surface-chlorinated (-111)-oriented monoclinic HfO2 carrying 2.3 terminally bound and 6.9 bridge-bonded Cl per nm², reaction Ru(tmm)(CO)3 → Ru(tmm)(CO)2* + CO (Ru(tmm)(CO)3 = tricarbonyl(trimethylenemethane)ruthenium), 1.31 nm² supercell, gas pressure 10 Pa by transition-state theory on HSE06-D3(BJ)//r²SCAN+rVV10 (remark: r2SCAN+rVV10 missed its lab check on sticking probabilities; includes the strain of a crowded layer) -> log10 of the site-normalised net rate (s⁻¹) at 150 °C, parallel reactions not considered -15.7, log10 of the site-normalised net rate (s⁻¹) at 250 °C, parallel reactions not considered -12.5, log10 of the site-normalised net rate (s⁻¹) at 350 °C, parallel reactions not considered -10.3, log10 of the site-normalised net rate (s⁻¹) at 450 °C, parallel reactions not considered -8.7